{"compound": "SnGeO3", "space_group": "P21/c, no. 14", "method": "HSE06+D3", "volume [Å³/atom]": 12.4}